* Mg₃ZnCd (Imm2): DFT (PBEsol) electronic DOS in a window of about ±0.2 eV centered on the Fermi energy 0.309 states/eV per atom
* Ag₂Au (I4/mmm): HSEsol+SOC electronic DOS in a window of about ±0.2 eV centered on the Fermi energy 0.195 states/eV per atom, Fermi-surface average of vF 14.31 10⁵ m/s
* AgAuCuSbTe₄ (P222): HISS electronic DOS in a window of about ±0.2 eV centered on the Fermi energy 0.517 states/eV per atom
* BaAu₂GaGe (I4̄m2), biaxial ε∥ = -0.75%, (110) plane: mBEEF electronic DOS in a window of about ±0.2 eV centered on the Fermi energy 0.423 states/eV per atom, E_strain 0.439 meV/atom, half-trace of the in-plane stress tensor (compression negative) -0.469 GPa
* PdSe₂ (P3̄m1), using the PdTe₂ cell parameters: vdW-DF2 electronic DOS in a window of about ±0.2 eV centered on the Fermi energy 0.621 states/eV per atom, Fermi-surface average of vF 2.811 10⁵ m/s
* LaZnGa₂ (R3̄m): HSE06 hybrid DFT electronic DOS in a window of about ±0.2 eV centered on the Fermi energy 0.307 states/eV per atom, Fermi-surface average of vF 6.802 10⁵ m/s, G_Hill 44.87 GPa, modulus of elasticity (Hill average) 110.4 GPa, elastic tensor component C11 136.5 GPa, elastic tensor component C12 36.63 GPa
* In₅N₄P (R3m), -0.75% uniaxial deformation along [0001]: optB88-vdW electronic DOS in a window of about ±0.2 eV centered on the Fermi energy 0.067 states/eV per atom
* TiCo₄Al₃ (I4/mmm): DFT (PBEsol) electronic DOS in a window of about ±0.2 eV centered on the Fermi energy 0.641 states/eV per atom, near-EF spin polarization 43.42 %, G_Hill 84.20 GPa, modulus of elasticity (Hill average) 220.6 GPa, elastic tensor component C11 338.9 GPa, elastic tensor component C12 68.81 GPa